Simulation summary

HISS predicts that the F_O defect in a-In-Ga-Zn-O with a cation ratio of In:Ga:Zn = 10:1:1 (oxygen position formerly bound to one gallium (1.84 Å) and two indium atoms (2.04, 2.14 Å)) (remark: a learned potential made the glass; not checked against measurements; one site in one model; includes a lasting rearrangement of the glass) has a (+/−) charge transition level below the CBM of -0.52 eV.